Calculations on Ge on Al's site next to Y on Al's site in wurtzite AlN (P63mc) (charge 0, spin 1/2, about C1 symmetry, nucleus: N with 3 Al at 1.87 to 1.91 Å and 1 Ge at 1.96 Å, 1.96 Å from the atom with the most spin) with HSE06 (remark: this charge is never the stable one) yield a ¹⁴N isotropic hyperfine coupling constant of 55.0 MHz, a ¹⁴N anisotropic hyperfine constant b (A∥ = a + 2b) of 4.52 MHz, a CQ(¹⁴N) of 1.63 MHz, an asymmetry parameter η of 0.29, a Voronoi spin population of the atom of 0.108 electrons and an atomic s spin population ρs (PAW sphere) of 0.018 electrons.